First-principles data

magnesium zinc selenide MgZn3Se4 (space group P-43m, #215), molybdenum interstitial, chemically ordered alloy by r²SCAN -> nearest-neighbour Mo–Se distance, charge state +3 2.71 Å, nearest-neighbour Mo–Zn distance, charge state +2 2.66 Å, nearest-neighbour Mo–Zn distance, charge state +1 2.60 Å